Computed values

[r²SCAN+rVV10 shifted to the HSE06 gap] ZrBr4 (C2/c, No. 15): optical absorption edge at 1 μm⁻¹ (direct transitions only) = 3.86 eV, computed absorption onset energy minus bandgap = 0.25 eV, optical absorption edge at 10 μm⁻¹ (direct transitions only) = 4.04 eV, direct optical absorption coefficient α at λ = 589 nm = 0.00 per μm, ideal solar cell efficiency for a 0.5 μm thick absorber with direct absorption only = 0.2 %
[r²SCAN+rVV10 shifted to the HSE06 gap] YTlGeS4 (P21/m, No. 11): optical absorption edge at 1 μm⁻¹ (direct transitions only) = 3.30 eV, computed absorption onset energy minus bandgap = 0.44 eV, optical absorption edge at 10 μm⁻¹ (direct transitions only) = 3.93 eV, direct optical absorption coefficient α at λ = 589 nm = 0.00 per μm, ideal solar cell efficiency for a 0.5 μm thick absorber with direct absorption only = 2.9 %
[r²SCAN+rVV10 shifted to the HSE06 gap] C11H13BrO (P21, No. 4): optical absorption edge at 1 μm⁻¹ (direct transitions only) = 5.03 eV, computed absorption onset energy minus bandgap = 0.15 eV, optical absorption edge at 10 μm⁻¹ (direct transitions only) = 5.16 eV, direct optical absorption coefficient α at λ = 589 nm = 0.00 per μm, ideal solar cell efficiency for a 0.5 μm thick absorber with direct absorption only = 0.0 %
[r²SCAN+rVV10 shifted to the HSE06 gap] ZrCu2Cs2S4 (C222, No. 21): optical absorption edge at 1 μm⁻¹ (direct transitions only) = 3.28 eV, computed absorption onset energy minus bandgap = 0.26 eV, optical absorption edge at 10 μm⁻¹ (direct transitions only) = 3.93 eV, direct optical absorption coefficient α at λ = 589 nm = 0.00 per μm, ideal solar cell efficiency for a 0.5 μm thick absorber with direct absorption only = 2.2 %